DFT results

compound, symmetry, system, functional, remark, result
Pd3Si2, R-3m, +1.2% biaxial strain in the (0001) plane, TM, doubtful, E_strained − E_unstrained 3.410 meV atom⁻¹
MgLu2GeO6, R3, "(0001) biaxial strain, ε = +2.4%", r²SCAN, -, E_strained − E_unstrained 15.36 meV atom⁻¹; avg. in-plane stress (+ = tension) 9.057 GPa